spinel ZnGa2O4 (space group Fd-3m) by BEEF-vdW => volume 10.9 Å³ per atom
rubidium metaborate (RbBO2) (space group No. 167) by GGA-PBEsol => lattice constant a 13.110 Å, lattice constant c 7.739 Å; vs lab value: a = 13.157, c = 7.743 Å (293 K)
trisilver phosphate (Ag3PO4) (space group No. 218) by HSE06 => calculated least direct gap 1.92 eV
cesium thulium zinc telluride CsTmZnTe3 (space group No. 63), structure relaxed with r2SCAN+rVV10 by HISS (remark: 4f levels left out) => calculated band gap 2.35 eV
orthorhombic gadolinium scandium oxide by HSE06 => formation energy -3.64 eV per atom
CsCl-type caesium bromide (space group No. 221) by HSE06 => elastic constant C33 28.4 GPa, elastic constant C44 5.5 GPa, elastic constant C66 5.5 GPa; vs lab value: C44 7.6 GPa (single crystal, 298 K, adiabatic)
tetraberyllium boride (Be4B) (space group No. 129) by r²SCAN+rVV10 => lattice constant a 3.347 Å, lattice constant c 6.997 Å; vs lab value: a = 3.365, c = 7.05 Å (tetragonal)
PtCu3 intermetallic (space group No. 221) by r²SCAN => cohesive energy 4.49 eV per atom